{"formula": "ZrO2(-111) (monoclinic, hydroxylated, bridging OH at 4.5 nm⁻²)", "case": "surface Zr atom (bonded to 6 O, and to O of the adsorbate; 1.6 Å below the adsorbate-free surface's top heavy atom; one of 2 alike) beside intact adsorbed Si(nPr)(OMe)3, at a coverage of 0.75/nm²", "xc": "r²SCAN ΔSCF on r²SCAN+rVV10 geometries", "remark": "its lab check passed, but had no case like this; its calibration, in a metal, may not carry over; a bond of the surface opens; less sure for a transition metal in a compound", "Zr 3d5/2 BE (vs. E_vac of the adsorbate-free surface, one-point calibration to experiment) [eV]": 186.16}